Calculated properties

formula & space group & functional & remark & formation energy [eV atom⁻¹] \\
\hline
ZrTiCu & P4/nmm, No. 129 & DFT (PBEsol) & - & -0.1 \\
BaSe$_2$S & P$\bar{4}$2$_1$m, No. 113 & DFT (PBEsol) & - & -1.1 \\
Zr$_2$Ru$_3$PdSi$_3$ & Amm2, No. 38 & PET-OMAD-S (machine-learned potential) & - & -0.8 \\
Hf$_3$Ti$_3$CuTe$_2$ & P$\bar{6}$2m, No. 189 & PET-OMAD-S (machine-learned potential) & - & -0.4 \\
AgIn$_5$Se$_8$ & P$\bar{4}$2m, No. 111 & DFT (PBEsol) & - & -0.5 \\
Ba$_3$LaO$_4$ & I4/mmm, No. 139 & DFT (PBEsol) & - & -2.7 \\
Hf$_5$ScRu$_4$Ni$_2$ & I4/mmm, No. 139 & MACE-MPA-0 (machine-learned potential) & - & -0.7 \\
ZnInAl$_{10}$ & C2/m, No. 12 & hybrid DFT (HSE06) & doubtful: it includes the strain energy of another functional's geometry & 0.1 \\